ordered In0.5Al0.5P (P-4m2, No. 115), H dopant on a P site (H_P)
functional: r2SCAN with HSE06 band edges
highest stable charge: 2 e

t-ZrO2, In dopant on a Zr site (In_Zr)
functional: r2SCAN with HSE06 band edges
remark: a further charge may be stable; this method missed its lab check
highest stable charge: 1 e
lowest stable charge: -1 e

InSb, Co interstitial (Co_i)
functional: r2SCAN+rVV10 with HSE06 band edges
remark: a lower state may be missing; a further charge may be stable; this method missed its lab check
highest stable charge: 1 e
lowest stable charge: 0.00 e

ordered In0.25Al0.75P (P-43m, No. 215), Rh dopant on an Al site (Rh_Al), ordered alloy
functional: DD-RSH-CAM
remark: a charge may not be stable
highest stable charge: 2 e

MgZn7Se8 (F-43m), Na on Zn's site, an ordered alloy, on the 24g site with 4 Se neighbours at a mean 2.46 Å
functional: r2SCAN with HSE06 band edges
remark: a further charge may be stable; this method missed its lab check
highest stable charge: 0.00 e
lowest stable charge: -1 e

BiSbTe3 (P2/m, No. 10), H interstitial (H_i), ordered alloy
functional: DD-RSH-CAM
remark: a charge may not be stable; a lower state may be missing; a further charge may be stable; this method missed its lab check
highest stable charge: 1 e
lowest stable charge: -1 e

rutile TiO2 (P42/mnm), Sn on Ti's site
functional: HSE06
remark: a charge may not be stable; a further charge may be stable
highest stable charge: 1 e

ordered Mg0.5Zn0.5Se (P-4m2, No. 115), Ba dopant on a Zn site (Ba_Zn), ordered alloy
functional: DD-RSH-CAM
remark: a lower state may be missing; a further charge may be stable
highest stable charge: 2 e

ordered In0.25Al0.75As (P-43m, No. 215), Se dopant on an As site (Se_As), ordered alloy
functional: HSE06
remark: this method missed its lab check
highest stable charge: 1 e
lowest stable charge: 0.00 e

rock-salt PbSe, Hf dopant on a Pb site (Hf_Pb)
functional: HSE06
remark: a further charge may be stable; this method missed its lab check
highest stable charge: 2 e
lowest stable charge: 0.00 e

B-Ta2O5, As dopant on a Ta site (As_Ta)
functional: r2SCAN with HSE06 band edges
remark: a further charge may be stable
highest stable charge: 1 e

cubic BAs (F-43m), K on B's site
functional: r2SCAN with HSE06 band edges
remark: a further charge may be stable
highest stable charge: 1 e
lowest stable charge: -2 e

zircon (ZrSiO4), Mo dopant on a Zr site (Mo_Zr)
functional: HSE06
highest stable charge: 2 e

Mg3CdTe4 (P-43m), Br on Te's site, an ordered alloy
functional: DD-RSH-CAM
remark: this method missed its lab check
highest stable charge: 1 e
lowest stable charge: -1 e

rutile GeO2, P dopant on an O site (P_O)
functional: DD-RSH-CAM
remark: a further charge may be stable; this method missed its lab check
highest stable charge: 7 e

orthorhombic Sb2Se3 (Pnma, No. 62), Cl interstitial (Cl_i)
functional: DD-RSH-CAM
remark: a lower state may be missing; the guest may have taken a host atom's site; a further charge may be stable; this method missed its lab check
highest stable charge: 3 e

galena (PbS) (Fm-3m), interstitial P
functional: HSE06
remark: a lower state may be missing; a further charge may be stable; this method missed its lab check
highest stable charge: 3 e
lowest stable charge: -1 e

zinc-blende GaP (F-43m), I on P's site
functional: HSE06
remark: a further charge may be stable
highest stable charge: 2 e
lowest stable charge: 0.00 e

fluorite CeO2, Co interstitial (Co_i)
functional: HSE06
remark: a lower state may be missing; a further charge may be stable; this method missed its lab check
highest stable charge: 4 e
lowest stable charge: 0.00 e

ordered Ga0.875Al0.125As (F-43m, No. 216), Sb dopant on an Al site (Sb_Al), ordered alloy
functional: DD-RSH-CAM
remark: a further charge may be stable
highest stable charge: 2 e
lowest stable charge: 0.00 e

CdTe, As dopant on a Te site (As_Te)
functional: r2SCAN+rVV10 with HSE06 band edges
remark: a further charge may be stable; this method missed its lab check
highest stable charge: 0.00 e
lowest stable charge: -1 e

B-Nb2O5, La dopant on a Nb site (La_Nb)
functional: r2SCAN with HSE06 band edges
remark: a further charge may be stable
highest stable charge: 2 e
lowest stable charge: -2 e

tetragonal PbTiO3, Cd dopant on a Ti site (Cd_Ti)
functional: DD-RSH-CAM
remark: a further charge may be stable
highest stable charge: 0.00 e
lowest stable charge: -2 e

zinc-blende ZnS (F-43m), interstitial C
functional: r2SCAN with HSE06 band edges
remark: a lower state may be missing
highest stable charge: 3 e
lowest stable charge: -2 e

cubic SrTiO3 (Pm-3m), Al on Ti's site
functional: DD-RSH-CAM
remark: this method missed its lab check
highest stable charge: 1 e
lowest stable charge: -1 e

rhombohedral YOF, Ba dopant on an Y site (Ba_Y)
functional: HSE06
remark: not checked against measurements
highest stable charge: 3 e
lowest stable charge: -1 e

Dy2O3 (Ia-3), Fe on Dy's site, on the 8a site with 6 O neighbours at a mean 2.28 Å
functional: r2SCAN with HSE06 band edges
remark: this method missed its lab check
highest stable charge: 2 e

rhombohedral Sb2Te3, Pt dopant on a Sb site (Pt_Sb)
functional: r2SCAN+rVV10 with HSE06 band edges
remark: a further charge may be stable; this method missed its lab check
highest stable charge: 1 e

2H-MoSe2 (P63/mmc), Er on Mo's site
functional: r2SCAN+rVV10 with HSE06 band edges
remark: this method missed its lab check
highest stable charge: 0.00 e

Aurivillius-phase SrBi2Ta2O9 (Cmc21, No. 36), B interstitial (B_i)
functional: DD-RSH-CAM
remark: a lower state may be missing; a further charge may be stable; this method missed its lab check
highest stable charge: 3 e
lowest stable charge: 0.00 e

BN (F-43m), Se on N's site
functional: r2SCAN with HSE06 band edges
remark: a further charge may be stable; this method missed its lab check
highest stable charge: 1 e
lowest stable charge: 0.00 e

rhombohedral BaTiO3 (R3m), interstitial P
functional: DD-RSH-CAM
remark: a lower state may be missing; this method missed its lab check
highest stable charge: 5 e
lowest stable charge: -1 e